| formula | symmetry | system | method | calculated band gap [eV] | measured |
|---|---|---|---|---|---|
| cubic strontium chloride | - | - | PBEsol+SOC | 5.11 | band gap 7.5 eV |
| Zn₃Pd₂ | P3̄m1, trigonal | - | HSE03 | 0.00 | - |
| GaCd₂AgTe₄ | I4̄2m, tetragonal | +1% (001) biaxial strain | hybrid DFT (HSE06) | 1.30 | - |
| ZnYNS | R3̄m, rhombohedral | - | HSE06+D3(BJ) | 1.94 | - |
| ordered GaP₀.₂Sb₀.₈ | Cm, monoclinic | - | mBEEF | 0.30 | - |
| PtHf₂S₄Se₂ | P3m1, trigonal | - | DD-r2SCANH | 1.28 | - |
| VBaSbO₆ | P312, trigonal | - | evGW0@PBEsol | 3.93 | - |
| ZnCd₂MgSO₃ | Pm, monoclinic | -0.8% [010] uniaxial strain | HSE12s | 1.82 | - |
| Pt₂RhSc | P4/mmm, tetragonal | +2% axial strain along [100] at fixed cross-section | DFT (LDA) | 0.00 | - |
| Au₃Sr₂Ge | R3̄m, rhombohedral | +1.5% (0001) biaxial strain | hybrid DFT (HSE06) | 0.00 | - |
| YAg4Zn2 | I4/mmm | - | AM05 | 0.00 | - |
| GaIn₄NAs₄ | I4̄, tetragonal | - | WC | 0.00 | - |